{"compound": "c-silicon", "system": "Fe_Si, overall spin moment 4 μB when the defect charge is 0, 5 μB when it is -1", "method": "DD-r²SCAN", "remark": "the spin is unsure; such values missed their lab check", "Franck–Condon energy EFC in final charge state 0, from the ground-state geometry of initial charge state -1 [eV]": 0.08, "Huang–Rhys factor on the q = 0 potential energy surface, starting from the q = -1 structure": 3.9, "effective phonon energy at charge 0, 0/-1 configuration coordinate [meV]": 20, "Franck–Condon energy EFC in final charge state -1, from the ground-state geometry of initial charge state 0 [eV]": 0.09, "Huang–Rhys factor on the q = -1 potential energy surface, starting from the q = 0 structure": 4.2, "effective phonon energy at charge -1, 0/-1 configuration coordinate [meV]": 20}
{"compound": "beta-silicon nitride", "system": "Os_Si, overall spin moment 1 μB when the defect charge is +1, 0 μB when it is 0", "method": "HISS", "remark": "such values missed their lab check", "Franck–Condon energy EFC in final charge state +1, from the ground-state geometry of initial charge state 0 [eV]": 0.71, "Huang–Rhys factor on the q = +1 potential energy surface, starting from the q = 0 structure": 15, "effective phonon energy at charge +1, +1/0 configuration coordinate [meV]": 37, "Franck–Condon energy EFC in final charge state 0, from the ground-state geometry of initial charge state +1 [eV]": 0.74, "Huang–Rhys factor on the q = 0 potential energy surface, starting from the q = +1 structure": 15, "effective phonon energy at charge 0, +1/0 configuration coordinate [meV]": 39}